NbS4Te4W3 (Pm, #6); PET-OMat-S (machine-learned potential) (remark: doubtful: it includes the strain energy of another functional's geometry); formation energy per atom -0.39 eV/atom
Co6NbTi (P4/mmm, #123), under biaxial strain of -1.5% in the (001) plane; r2SCAN; DOS within ~0.2 eV of E_F 0.786 states/eV per atom; energy relative to the unstrained structure 6.533 meV atom⁻¹; mean in-plane stress σ_∥ (positive = tensile) -5.964 GPa